Q: What does r2SCAN meta-GGA give for Zr₃Nb₂Ge₃ (P6₃/mcm) (face: (0 0 1), rich: Ge)?
A: The surface formation energy of the most stable termination of the (001) facet at the upper limit of the germanium chemical potential is 1.57 J/m² and the work function of the energetically preferred (001) termination in the germanium-rich limit is 3.92 eV.